Within DFT-r2SCAN, TaCo2Al (P4/mmm) (spins ferromagnetic) is found to have a magnetic moment per atom of 0.50 μB per atom. In the lab, TaCo2Al (L2_1, Fm-3m) shows a saturation moment per atom of 0.375 μB.